First-principles data

* out-diffusion of F toward the Si/Ti-terminated C54 TiSi2(131) surface, axes a < b < c, 1.4 F atoms/nm², from its most stable site 2.15 to 4.3 Å deep to that up to 2.15 Å deep: rev-vdW-DF2 (remark: not checked against measurements; metastable, as a structure with a displaced host atom lies lower; only for the fall into a nearer minimum, so the whole way out may be far slower; the saddle leads to a state with a displaced host atom) attempt frequency at 300 °C 4.8e+12 s⁻¹
* amorphous GeS2, reaction S-S + H2O → S-OH + H-S of one molecule with one S-S bond, at one 2.06 Å bond picked for a low transition state, with the attacked S bonded to 1 S and 1 Ge, and the leaving S to 1 S and 1 Ge at an angle of 100° to the bond: r2SCAN+rVV10 (remark: barely checked against measurements; a learned potential made the glass; other bonds change too; probably about 0.2 eV too low, to judge by coupled cluster on molecules; the highest of 2 saddles) transition state energy ETS (referenced to the free gas and pristine glass) 1.65 eV, activation energy relative to the molecule's lowest-energy state next to the bond 2.11 eV
* a-InGaO (In:Ga = 2:1), O atom (of those within 4 Å) whose 1s level changes most at an O vacancy (charge +2): r2SCAN with a full core hole (remark: such values missed their lab check; a learned potential made the glass; some sites aren't minima in HSE06; some sites include a lasting rearrangement of the glass) mean change in the O K-edge absorption threshold of each atom on introducing the defect, over the 5 O atoms bonded to 3 In -0.39 eV, chemical shift of the O K-edge NEXAFS onset from the same atom's defect-free value, mean across the 6 sites with 3 In and 1 Ga in the first coordination shell 0.06 eV, chemical shift of the O K-edge NEXAFS onset from the same atom's defect-free value, mean across the 4 sites with 1 In and 2 Ga in the first coordination shell 0.19 eV, first-moment (centroid) shift ΔE of the O K-edge absorption versus the same atom in the defect-free host, mean for 35 sites -0.12 eV, shift in the centre of gravity of the O K-edge absorption with respect to the same atom in the absence of the defect, minimum across 35 sites -0.95 eV, shift in the center of gravity of the O K-edge absorption spectrum relative to the same atom in the defect-free structure, highest value among 35 sites 0.43 eV
* isolated manganese adatom on an unsupported 2H-MoS2 monolayer: r2SCAN+rVV10 (remark: such values missed their lab check) (+/2+) thermodynamic transition level above the valence band edge -0.41 eV, (+/2+) thermodynamic transition level below the conduction band edge 2.17 eV, ε(+2/+1) − E_vac -6.57 eV, (0/+) thermodynamic transition level above the valence band edge 1.32 eV, (0/+) thermodynamic transition level below the conduction band edge 0.45 eV, ε(+1/0) − E_vac -4.84 eV
* hydroxylated α-cristobalite SiO2(101) (single silanols, 4.9 OH/nm²), intact adsorbed GaMe2Cl, coverage 0.61 per nm²: r2SCAN on r2SCAN+rVV10 geometries ΔVL on adsorption with respect to the adsorbate-free substrate 0.08 eV
* reaction MoI4* + SiI3* → MoI3* + SiI4* on Si-terminated hexagonal MoSi2(10-11): rev-vdW-DF2 (remark: this method missed its lab check; the surface itself rearranges; an adsorbate has partly split) E_act vs. separately adsorbed reactants 1.80 eV
* clean Cu(100) surface, N atom (bonded to 2 H and C, and to Cu of the surface) of intact adsorbed aniline, coverage 0.99 per nm²: PBEsol ΔSCF on r2SCAN+rVV10 geometries (remark: its lab check passed, but had no case like this) N 1s BE (vs. EF, one-point calibration to experiment) 400.50 eV
* bixbyite Y2O3, Ge substituting for Y paired with Ge substituting for Y, charge -1, spin 1/2, on the Y site with 6 O at a mean 2.28 Å and the Y site with 6 O at a mean 2.28 Å, about C1 symmetry, nucleus: Y with 6 O at 2.22 to 2.32 Å, 3.83 Å from the atom with the most spin: PBEsol on HSE06 geometries (remark: this charge is never the stable one) site spin magnetisation (Voronoi-cell integration) 0.008 electrons
* Pd_Ta in ε-TaN(10-11) (N termination, site depth 0.6 Å): BEEF-vdW on rescaled rev-vdW-DF2 geometries (remark: the same calculation in rev-vdW-DF2 missed its lab check on pure metals; reference state: metastable, as a structure with a displaced host atom lies over 1 eV lower) E_seg (vs. equivalent site 3.7 Å deep, negative when this site is preferred) -3.58 eV
* near-interfacial oxygen vacancy in the SiO2/Ge(001) system, 4.0 Å into the amorphous SiO2 from interface 2, at a site bonded to 2 Si: DFT-r2SCAN (remark: one site in one model; shallow levels aren't counted) single stable charge state over the full range of EF in the Ge gap 0.00 e
* sapphire (Al2O3), Ag substituting for Al, charge -1, spin 1/2, about C1 symmetry, nucleus: Al with 6 O at 1.82 to 2.01 Å, 2.83 Å from the atom with the most spin: DD-PBE0 on HSE06 geometries quadrupole coupling constant CQ(²⁷Al) 2.02 MHz, site spin magnetisation (Voronoi-cell integration) -0.002 electrons
* In2O3 (amorphous), O atom (neighbours In at 2.15 Å (which has 6 O), In at 2.20 Å (5 O), In at 2.25 Å (6 O), In at 2.28 Å (6 O)), defect-free, quenched sample 6, 1 eV broadening, energy scale calibrated to ZnO's measured peak: r2SCAN with half a core hole (remark: not checked against measurements; a learned potential made the glass) O K-edge σ_abs at peak 1 of 4 1.32 Mb, O K-edge XAS intensity at the top of peak 2 of 4 (as a cross section) 0.69 Mb, absolute height of the 3rd of 4 oxygen K-edge absorption peaks 0.82 Mb, O K-edge absorption cross section at the 4th of 4 peaks 0.58 Mb
* (0001) surface of β-Si3N4 bearing 6.0 NH2 and 6.0 NH per square nanometer, band of the symmetric C-H stretch of CH3 bonded to N (mixed with the C-H stretch of CH2 bonded to C and N; one mode per cell) at the reacting site before the step N-Hf(NH2)(NEtMe)2* + NH3 → N-Hf(NH2)2(NEtMe)* + HNEtMe (earlier: Hf(NEtMe)4 binds at N-H and loses NEtMe as HNEtMe, then NH3 replaces the grafted group's NEtMe with NH2, releasing HNEtMe), 1.5 nm² cell: DFT-PBEsol (remark: not checked against measurements) integrated IR absorption intensity per cell, polarised along the surface normal 110 km/mol
* a Ga vacancy near the interface of Si3N4 on the polar faces of Al0.25Ga0.75N, 5.8 Å into the Al0.25Ga0.75N from interface 1, the metal face, (0001), of Al0.25Ga0.75N against Si3N4, at a site bonded to 4 N, Fermi level at the VBM of Al0.25Ga0.75N, against α-Ga: DFT-r2SCAN (remark: one site in one model; a broken-symmetry spin state; not checked against measurements) defect formation energy in charge state +1 8.07 eV
* a-InZnO (In:Zn = 5:1), In atom (bonded to 5 O; 3.26 Å from the defect) at interstitial H (charge -1; as H on metal; nearest metals In at 1.7 Å, In at 2.5 Å, In at 3.1 Å, In at 3.3 Å and In at 3.4 Å): DFT-r2SCAN (remark: not checked against measurements; a learned potential made the glass; usually not the lowest form at this charge; includes a lasting rearrangement of the glass; without the cell's charged background, about 0.2 eV higher per unit of positive charge; with the core hole its sign may differ) In 1s XPS binding energy shift (initial-state approximation) referenced to the mean of all In sites in the defect-free film 0.28 eV, In 1s binding energy shift without final-state effects, relative to the same atom in the absence of the defect -0.13 eV
* hydrogen interstitial in the subsurface region of Al3Ti(110) (Al-terminated), 1.4 H atoms/nm², most stable site 2.15 to 5 Å deep: rev-vdW-DF2 (remark: this method missed its lab check on pure metals) H solution energy relative to half a gas-phase H2 molecule (negative if exothermic) 0.08 eV, ΔE relative to on-surface H 0.23 eV